{"compound": "WMo₄C₅ (tungsten molybdenum carbide)", "space_group": "Amm2", "system": "neutral C vacancy (site 1 of 3), supercell of 30 atoms", "method": "PBEsol", "average displacement of first-nearest-neighbor atoms away from the defect site [angstrom]": 0.017, "maximum change in position of a host atom [angstrom]": 0.039}
{"compound": "WMo3Se5Te3", "space_group": "P3m1", "system": "neutral Se-on-Te antisite (site 1 of 3), 36-atom cell", "method": "rev-vdW-DF2", "average displacement of first-nearest-neighbor atoms away from the defect site [angstrom]": -0.050, "maximum change in position of a host atom [angstrom]": 0.052}
{"compound": "Ti-W-Al compound TiWAl₆", "space_group": "C2/m", "system": "neutral Ti-on-Al antisite (next to 8 Al, 2 Ti and 2 W), supercell of 24 atoms", "method": "r2SCAN", "average displacement of first-nearest-neighbor atoms away from the defect site [angstrom]": 0.011, "maximum change in position of a host atom [angstrom]": 0.107}
{"compound": "NaYS₂ (sodium yttrium sulfide)", "space_group": "R3̄m", "system": "neutral Na-on-Y antisite, supercell of 28 atoms", "method": "r2SCAN", "average displacement of first-nearest-neighbor atoms away from the defect site [angstrom]": 0.107, "maximum change in position of a host atom [angstrom]": 0.112}
{"compound": "TiSn₃O₈ (titanium tin oxide)", "space_group": "C222", "system": "neutral Ti-on-Sn antisite (site 1 of 2), supercell of 36 atoms", "method": "PBE", "average displacement of first-nearest-neighbor atoms away from the defect site [angstrom]": -0.081, "maximum change in position of a host atom [angstrom]": 0.092}
{"compound": "Hf₂S₃Se", "space_group": "P3m1", "system": "neutral Se vacancy, supercell of 24 atoms", "method": "PBE+D3(BJ)", "average displacement of first-nearest-neighbor atoms away from the defect site [angstrom]": 0.273, "maximum change in position of a host atom [angstrom]": 0.847}
{"compound": "rock-salt CaS", "space_group": "Fm3̄m", "system": "neutral S vacancy, supercell of 32 atoms", "method": "PBEsol", "average displacement of first-nearest-neighbor atoms away from the defect site [angstrom]": -0.006, "maximum change in position of a host atom [angstrom]": 0.006}
{"compound": "Hf₂TaNbC₄ (hafnium tantalum niobium carbide)", "space_group": "P2/m", "system": "neutral Hf-on-Nb antisite, supercell of 32 atoms", "method": "PBE", "average displacement of first-nearest-neighbor atoms away from the defect site [angstrom]": 0.023, "maximum change in position of a host atom [angstrom]": 0.025}
{"compound": "K₂SbNbO₆", "space_group": "Pmm2", "system": "neutral K vacancy, supercell of 40 atoms", "method": "r2SCAN", "average displacement of first-nearest-neighbor atoms away from the defect site [angstrom]": 0.034, "maximum change in position of a host atom [angstrom]": 0.054}
{"compound": "CdHgSSe", "space_group": "Pmm2", "system": "neutral S vacancy, supercell of 32 atoms", "method": "PBEsol", "average displacement of first-nearest-neighbor atoms away from the defect site [angstrom]": -0.138, "maximum change in position of a host atom [angstrom]": 0.785}
{"compound": "Ba2ZrSnO6", "space_group": "Fm-3m", "system": "neutral O vacancy, 40-atom cell", "method": "PBE", "average displacement of first-nearest-neighbor atoms away from the defect site [angstrom]": -0.122, "maximum change in position of a host atom [angstrom]": 0.385}
{"compound": "MoP (molybdenum phosphide)", "space_group": "P3m1", "system": "neutral Mo vacancy, supercell of 36 atoms", "method": "PBEsol", "average displacement of first-nearest-neighbor atoms away from the defect site [angstrom]": -0.052, "maximum change in position of a host atom [angstrom]": 0.062}